1. AgHgTeI (space group R3m): r²SCAN+rVV10 shifted to the HSE06 gap static index of refraction (electronic only) 2.97, clamped-ion dielectric permittivity ε(∞) 8.80, 589 nm refractive index 2.72, long-wavelength birefringence 0.573, birefringence Δn at 589 nm 0.017, energy at which direct absorption first reaches 1 per micrometre 0.69 eV
2. La2GaBi (space group Cmcm): r²SCAN+rVV10 volume-normalized absorption cross section of a small nanosphere in water (400–700 nm) 14 μm²/μm³, volume-normalized absorption cross section of a small nanosphere in water (700–1350 nm) 5.1 μm²/μm³
3. Mn6Co5Ge (space group Cmmm, orthorhombic): r²SCAN Mn 3d electron count per atom (filled states) 5.8, barycentre of the filled part of the Mn 3d band referenced to the Fermi energy -2.14 eV, Co 3d electron count per atom (filled states) 7.8, barycentre of the filled part of the Co 3d band referenced to the Fermi energy -1.89 eV, Ge 4s electron count per atom (filled states) 1.5, barycentre of the filled part of the Ge 4s band referenced to the Fermi energy -9.77 eV
4. Mn2(BO3)F (space group Pnma, orthorhombic): HSE06 magnitude of the largest Mn magnetic moment within atomic spheres 4.24 Bohr magnetons
5. Ti3PdAl2C (space group Fd-3m, cubic): r²SCAN imaginary part of the dielectric constant due to interband transitions at 0.5 eV 70, imaginary part of the dielectric constant due to interband transitions at 0.75 eV 62, imaginary part of the dielectric constant due to interband transitions at 1 eV 31, imaginary part of the dielectric constant due to interband transitions at 1.25 eV 25, imaginary part of the dielectric constant due to interband transitions at 1.5 eV 26, imaginary part of the dielectric constant due to interband transitions at 2 eV 17
6. Ca2Cu2Ga3 (space group C2/m, monoclinic): r²SCAN imaginary part of the dielectric constant due to interband transitions at 3 eV 10, imaginary part of the dielectric constant due to interband transitions at 5 eV 5.9
7. Ag8GeTe6 (space group Pmn21): HSE06 computed band gap 0.7 eV; vs expt.: Ag8GeTe6 (F-43m): optical gap 0.47 eV (295 K, absorption edge)
8. FrBCl4 (space group Pmn2_1, orthorhombic): r²SCAN+rVV10 electron effective mass along the a axis 0.42 m₀, electron effective mass along the c axis 0.46 m₀, electron effective mass along [010] 0.51 m₀